First-principles data

When a surface Cu atom (bonded to O, and to C of the adsorbate; 0.6 Å below the adsorbate-free surface's top heavy atom) beside reacted Hf(MeCp)2Me(OMe) (split into C13H17HfO (on O) and CH3 (on Cu)) on pristine Cu2O(111) (at a coverage of 0.81/nm²) is calculated with r²SCAN ΔSCF on r²SCAN+rVV10 geometries (remark: its lab check passed, but had no case like this; another termination may be more stable; the surface is metastable, as it has a lower form; includes a rearrangement of the slab; other products may be lower; less sure for a transition metal in a compound), the core-level Cu 2p3/2 binding-energy shift (relative to the substrate's own line) is 0.06 eV, the initial-state part of the Cu 2p3/2 shift (relative to the substrate's own line) is -0.09 eV and the final-state (screening) part of the Cu 2p3/2 shift (relative to the substrate's own line) is 0.15 eV.